Simulation summary

Task: estimate the r2SCAN meta-GGA result for MoHgO$_4$ [C2/c] (+2.4% biaxial strain in the (100) plane).
Answer: lowest optical phonon at the zone centre (negative if imaginary) 60.32 cm⁻¹, mean electronic relative permittivity 4.787 and long-wavelength refractive index (mean over directions) 2.188

Task: estimate the HSE03 result for NbHf$_3$C$_4$ [Pm$\bar{3}$m].
Answer: volume 12.1 Å³ per atom

Task: estimate the DFT (PBEsol) result for ScPt2Zn [I4/mmm] (-0.75% uniaxial strain along [100]) (remark: without LO-TO splitting).
Answer: highest zone-center phonon frequency 273 cm⁻¹

Q: What does HSE06 hybrid DFT give for CdBa$_2$F$_6$ [Immm]?
A: The theoretical band gap is 6.83 eV.

Q: What does r2SCAN meta-GGA give for In$_5$PAs$_2$Sb$_2$ [C2/m] (+6.75% shear strain between [001] and [010])?
A: The mean distance to the nearest neighbour is 2.789 Å, the shortest distance from Sb to its first shell of neighbours is 2.914 Å and the longest distance from Sb to its first shell of neighbours is 3.329 Å.

Q: What does mBEEF give for Y3ScS4 [Pm-3m]?
A: The theoretical band gap is 0.00 eV.

Task: estimate the DFT (PBEsol) result for antiperovskite Ca3SnO [Pm-3m] (+1.5% biaxial strain in the (111) plane) (remark: without LO-TO splitting).
Answer: highest zone-center phonon frequency 284 cm⁻¹

Q: What does rVV10 give for MoWSnS$_6$ [Cm]?
A: The lowest optical phonon at the zone centre (negative if imaginary) is 38.10 cm⁻¹.

Q: What does PET-OMat-S (machine-learned potential) give for YScPdPt [Amm2]?
A: The formation energy is -1.05 eV per atom.

Q: What does RPA@r²SCAN give for C40 VSi$_2$ [P6$_4$22]?
A: The formation energy is -0.40 eV per atom.
Measurements on it find a formation enthalpy of -125.6 kJ/mol (hexagonal).

Task: estimate the r2SCAN meta-GGA result for stannite SnMnCu$_2$Se$_4$ [I$\bar{4}$2m] (+2% biaxial strain in the (001) plane, other dimensions held) (remark: without LO-TO splitting).
Answer: highest zone-center phonon frequency 211 cm⁻¹

Q: What does r2SCAN meta-GGA give for ordered In$_{0.5}$Al$_{0.5}$N [R$\bar{3}$m]?
A: The lattice constant a is 3.076 Å, the lattice constant c is 15.29 Å, the density is 6.753 g/cm³, the mean distance to the nearest neighbour is 2.140 Å, the shortest distance from In to its first shell of neighbours is 2.289 Å and the longest distance from In to its first shell of neighbours is 2.289 Å.